Calculated properties

compound & case & theory & remark & G(reactant complex) − G(separated reactants) at 25 °C [kJ/mol] & Gibbs energy of activation Δ‡G from separated reactants (gallium–oxygen bond cleavage, T = 25 °C) [kJ/mol] & G(product complex) − G(separated reactants) at 25 °C [kJ/mol] \\
\hline
the aqueous cleavage of the Ga-O bond of Ga(OH)2(H2O)-OSi(OH)3 (a cluster model of a silicate of Ga) by acid hydrolysis with H3O⁺ & 3 further explicit waters, etchant at 1 mol/L, hydrolysis & ωB97M-V/C-PCM//B3LYP-D4 & this method missed its lab check; includes the metal's uptake of water; the metal may hold too few waters; forms with a further bridge, which can be much lower, were left out & -5.8 & 15.9 & 9.3 \\